Simulation summary

When a slab model of the tetragonal Hf$_{0.5}$Zr$_{0.5}$O$_{2}$ (110) surface (P42/nmc, free-standing, 4 cation layers) (indexed on a 3.6 × 3.6 × 5.2 Å cell, Hf and Zr in alternate planes, with 2 H2O taken up on each face per 26 Å² cell) is calculated with one-shot HSE06 on r2SCAN+rVV10 orbitals and geometries (remark: this method missed its lab check; sensitive to the arrangement of H; the k-mesh can miss a band edge), the mean bulk-based ionization potential (IP) of the top and bottom surfaces is 6.62 eV.

We ran one-shot HSE06 on r2SCAN+rVV10 orbitals and geometries on a free-standing (111) film of 5 cation layers cut from polar orthorhombic (Pca21) ZrO2 (polar axis c, at +3% biaxial strain, bare) (remark: this method missed its lab check; the k-mesh can miss a band edge) and found that its IP (bulk VBM, P⁺ surface) is 7.54 eV and its bulk-referenced IP on the negative side of the polarization is 7.91 eV.

When a free-standing (110) film of 8 cation layers cut from monoclinic (P21/c) HfO2 (with 1 × (O replaced by 2 Cl) on each face per 38 Å² cell) is calculated with r2SCAN+rVV10 (remark: not checked against measurements; the k-mesh can miss a band edge), the ionisation energy (mean of both faces) is 8.40 eV, the EA (average of both surfaces) is 4.20 eV and the calculated bandgap energy (counting any surface states) is 4.20 eV.